{"compound": "reaction IrCp(CO)2* → Ir(CO)2* + (Cp)* on Ir(111) precovered with 7.4 O per nm²", "system": "lateral cell area: 1.61 nm²", "method": "harmonic transition-state theory on rev-vdW-DF2", "remark": "this method missed its lab check on clean surfaces' barriers; the barrier may be far too high, as the path may not begin at the reactant's lowest pose; DFT didn't follow the whole path; may be too fast, as any rise to the separated fragments isn't counted", "log10(k_1/s⁻¹), forward step, T = 200 °C": 0.7, "log10(k_1/s⁻¹), forward step, T = 300 °C": 2.8, "log10(k_1/s⁻¹), forward step, T = 400 °C": 4.3, "base-10 logarithm of the reaction probability per incident gas molecule at 300 °C, if not blocked by the layer": 0.0}
{"compound": "gas-phase dissociative electron attachment e⁻ + BCl2(OSiMe3) → BCl2 + OSiMe3⁻", "method": "CCSD(T)//ωB97X-D3(BJ)", "remark": "not checked against measurements", "E_th (thermochemical, 0 K) [eV]": 3.51}